Calculated properties

When As(C) in 3C-silicon carbide [F-43m, no. 216] (charge +1, no free-carrier scattering, 1e20 defects/cm³) is calculated with r2SCAN + T-matrix and Boltzmann transport (remark: this method missed its lab check on dopants that give free carriers; may not be converged in the phonon mesh), the lattice thermal conductivity κL at room temperature in the mass-only approximation for defect scattering is 236 W m-1 K-1.